Simulation summary

When monoclinic Ni(HNO3)(NO3)2 (#9) is calculated with r2SCAN+U+rVV10, the density is 2.53 g/cm³ and the energy above competing phases is 17 meV/atom.
When triclinic ZnGaAlTeSe3 (#1) is calculated with r2SCAN+rVV10, the density is 4.92 g/cm³, the energy above competing phases is 29 meV/atom and the cohesive energy is 3.49 eV/atom.
When LaGaN (P4/nmm) is calculated with DFT (LDA), the density is 7.15 g/cm³, the energy above competing phases is 90 meV/atom and the states at Fermi level is 0.31 per eV per atom.
We ran DFT-r2SCAN on orthorhombic SrTeO4 (#60) and found that its density is 5.01 g/cm³, its energy above competing phases is -112 meV/atom and its cohesive energy is 4.53 eV/atom.
When hexagonal ScIr3Sn2 (#187) is calculated with DFT-r2SCAN, the density is 12.00 g/cm³, the cohesive energy is 5.71 eV/atom and the states at Fermi level is 0.791 per eV per atom.
When tetragonal Ga3I (#122) is calculated with r2SCAN+rVV10, the density is 4.75 g/cm³, the energy above competing phases is 188 meV/atom and the cohesive energy is 2.64 eV/atom.
When cubic Ca4Pt3 (#220) is calculated with DFT-r2SCAN, the density is 7.47 g/cm³, the cohesive energy is 4.50 eV/atom and the states at Fermi level is 0.348 per eV per atom.
When La2Ir2In (P4/mbm) is calculated with DFT-r2SCAN, the density is 10.83 g/cm³, the energy above competing phases is 77 meV/atom, the cohesive energy is 5.61 eV/atom and the states at Fermi level is 0.45 per eV per atom.